Simulation summary

* AgGeSiP3 (P1): AM05 D(E) averaged from about 0.4 eV below to about 0.4 eV above EF 0.143 states/eV per atom
* Al-W-Ti compound AlW2Ti (Imm2, no. 44): PBEsol D(E) averaged from about 0.4 eV below to about 0.4 eV above EF 0.700 states/eV per atom, Γ-point frequency of the computational cell's topmost phonon branch 342.3 cm⁻¹
* platinum germanide (Pt5Ge) (P-1, no. 2): N12 D(E) averaged from about 0.4 eV below to about 0.4 eV above EF 0.893 states/eV per atom
* SnGeC4 (P3m1, no. 156): HSE06 D(E) averaged from about 0.4 eV below to about 0.4 eV above EF 0.134 states/eV per atom